Simulation summary

crystal  system  theory  remark  workfunction [eV]
SnReS4  ultrathin sheet  MS2  -  5.6
MoSSe  sheet  GGA-PBE  doubtful  4.4